First-principles data

At the rSCAN level, MoRhPt (space group I4mm) shows a near-Fermi-level density of states (DOS, window half-width ≈ 0.2 eV) of 0.789 states/eV per atom and a Fermi-surface average of vF of 5.006 10⁵ m/s.
At the DFT-HSE06 level, Fe2AlGe (space group Fm-3m) (remark: doubtful: it includes the strain energy of another functional's geometry) shows a ΔEf of 0.31 eV/atom.
At the DFT-PBEsol level, La3CoSn (space group Pm-3m) shows a volume of 28.3 Å³ per atom.
According to DFT-PBEsol, BaSiF6 (space group Fm-3m) (ε_biax = +4.5% in the (001) plane) (remark: without LO-TO splitting) has a highest Γ-point phonon frequency of 679 cm^-1.